First-principles data

TPSS predicts that C4N2Nb3Ta3 (Pm) has a mean density of states in a window of roughly ±0.4 eV centred on E_F of 0.427 states/eV per atom.
GGA-PBEsol predicts that a (010)-oriented AlAsIn2P2 surface (Cm) (10.3 Å film) has an E_vac − E_VBM of 5.23 eV.
GGA-PBEsol gives Al7Ni (P-1) a mean density of states in a window of roughly ±0.4 eV centred on E_F of 0.422 states/eV per atom.
RPBE gives a (100)-oriented Al3As2Bi surface (I-4m2) (10.4 Å film) an electron affinity (EA) of 4.16 eV.
GGA-PBE predicts that Ta3Nb4VC6N2 (Cm) has a calculated E_gap of 0.00 eV.
revPBE+D3(BJ) predicts that a neutral nitrogen vacancy (VN) (next to 4 Ge) in Ge5N8Si (F-43m) (28-atom cell, from the pure elements) (remark: doubtful: it includes the strain energy of another functional's geometry) has an energy of formation of 2.35 eV.
LDA gives a neutral nickel vacancy (VNi) (site 2 of 2) in CoNiSi4 (Imma) (24-atom cell, from the pure elements) (remark: doubtful: it includes the strain energy of another functional's geometry) an energy of formation of 2.86 eV.
PBE0@PBE gives GaAlAsSb (P3m1) (under -2% of biaxial strain in the (0001) plane (on the ordered crystal's own axes)) a calculated max. energy gap near E_F of 1.861 eV and a calculated occupied-unoccupied gap of 1.861 eV.
PBE+D3(BJ) gives a sheet of HfPtS4 (P2/m) (3 layers) an E_vac − E_VBM of 5.99 eV.
r²SCAN predicts that Ca6LiN2Na (P-6m2) has a calculated E_gap of 0.00 eV.
GGA-PBEsol gives a (11-20)-oriented PtRu surface (P-6m2) (9.6 Å film) a work function Φ of 5.01 eV.
RPBE predicts that the (110) surface of B2 PdAl (Pm-3m) (8.7 Å film) has a work function Φ of 4.65 eV.
GGA-PBEsol predicts that a 2D sheet of Ga8S3Se5 (remark: doubtful) has an electron affinity (EA) of 3.80 eV.
PET-MAD-S 1.6 (machine-learned potential) gives AlN5Sc3Y (Imm2) a frequency of the highest optical mode at Γ in the computed cell of 706.4 1/cm.
SevenNet-0 (machine-learned potential) predicts that the (0001) surface of β-Si3N4 (P63/m) (7.3 Å film) has an E_surf of 2.65 J m⁻². Experimentally, Si3N4 (phase not stated) has a mean surface energy of 1.8 J/m² (clean powder surface).
LDA gives a (010)-oriented PPdTe surface (Cm) (5.4 Å film) a ⟨d_NN⟩ of 2.404 angstrom, a geometric slab thickness excluding atomic radii of 3.862 angstrom and a shortest nearest-neighbor distance of 2.328 angstrom.